{"compound": "hexagonal La2O3", "space_group": "P-3m1", "system": "Si on La's site next to a vacancy of O, charge +3, at a 4-fold site of O, 6-fold site of O and a 4-fold site of O, C1 symmetry", "method": "PBEsol at r²SCAN's lattice", "average Si–O bond length over 4 bonds to the defect Si [Å]": 1.679}